Simulation summary

At the LDA level, ScIn2AlO6 (C2/m, No. 12) shows a calculated widest DOS gap near the Fermi level EF of 1.565 eV and a calculated E_gap (HOMO-LUMO) of 1.565 eV.

At the PBEsol level, silicon-site aluminum (next to 3 Ge, 2 Si and 5 W) in W4Ge3Si5 (Amm2, No. 38) (x_Al = 20%) shows a mean density of states in a window of roughly ±0.4 eV centred on EF of 0.254 states/eV per atom.

At the TM level, the (11-20) surface plane of CdInSbS (R3m, No. 160) (4.4 Å thin film) shows an IP of 5.37 eV.

According to TPSS, Rb3TlTa2S2Br10 (Pmm2, No. 25) (remark: doubtful: it includes the strain energy of another functional's geometry) has a formation energy from the elements of -1.27 eV atom⁻¹.

At the MS0 level, a neutral Te-on-Sb antisite in Ag2SnSbTe4 (P2/m) (32-atom cell) shows a mean density of states in a window of roughly ±0.4 eV centred on EF of 0.331 states/eV per atom.

At the r²SCAN+D3(BJ) level, the (100) surface plane of Ga4AlP4As (I-4m2, No. 119) (7.8 Å thin film) shows an E_vac − E_CBM of 4.09 eV.

At the r2SCAN level, TaWAu (P4/nmm, No. 129) shows a mean density of states in a window of roughly ±0.2 eV centred on EF of 0.680 states/eV per atom.

At the HSE06+D3(BJ) level, neutral antisite sulfur on the hafnium sublattice (site 1 of 2) in Hf2TaS3Se3 (P3m1, No. 156) (36-site supercell) shows a mean density of states in a window of roughly ±0.4 eV centred on EF of 0.195 states/eV per atom.